First-principles data

Compound & Space group & System & Theory & Remark & Net magnetic moment [μB/atom] & expt. \\
\hline
Ti2TaVO8 & Imm2 & - & TASK & - & 0.17 & - \\
NaCl-type plutonium phosphide & - & - & DFT (PBEsol) & - & 2.45 & saturation moment per atom = 0.25 μB (NaCl type, approximate) \\
Mn₂SiTa(110) surface & #225 & 6.2 Å slab & r2SCAN meta-GGA & - & 0.80 & - \\
Co₃PdPt(112̄0) surface & #160 & 9.2 Å slab & DFT (PBEsol) & - & 1.22 & - \\
As₃Fe₂Ti₄ & - & (010) slab, ~11 Å thick ({10-10} of the parent hexagonal lattice), outermost Ti replaced by Nb & optPBE-vdW & - & 0.38 & - \\
AgCo₁₄Rh & #8 & - & DFT (PBEsol) & - & 1.45 & - \\
CoPt2Cu & I4/mmm & (100) surface, 5.7 Å film & v2-sregTM & - & 0.70 & - \\
rock-salt dysprosium monosulfide & - & - & r2SCAN meta-GGA & not the ground state & 2.22 & - \\
Fe₂MnNi₃(100) surface & #129 & 7.0 Å slab & DFT (PBEsol) & - & 1.80 & - \\
CrAl3 & P63/mmc & (0001) surface, 4.5 Å film & WC & - & 0.62 & - \\
CoIr₂Pt & #160 & - & HISS & - & 0.66 & - \\
IrLaO₆Sb(112̄0) surface & #149 & 5.3 Å slab & DFT (PBEsol) & - & 0.11 & - \\
AlCoCuIr & - & (110) slab, around 8 Å in thickness & SCAN+rVV10 & - & 0.44 & - \\
NiPd₂(100) surface & #139 & 5.4 Å slab & DFT (PBEsol) & - & 0.54 & - \\
manganese aluminum & #141 & - & PBEsol+SOC & - & 1.29 & - \\
Cu₅GePd₆ & - & (010) slab, ~13 Å thick, indexed on the ordered crystal's axes, outermost Cu replaced by Ni & HSE06 hybrid DFT & - & 0.18 & - \\